Within optB88-vdW//rev-vdW-DF2, Cl atom adsorbed on Ru(0001) at an O precoverage of 9.8 nm⁻² (surface cell area 1.02 nm²) (remark: the same calculation in rev-vdW-DF2 missed its lab check on clean surfaces) is found to have an adsorption energy E_ads (negative = bound) of -3.13 eV and a ΔΔE_ads vs. clean surface (positive = weaker binding) of 0.80 eV.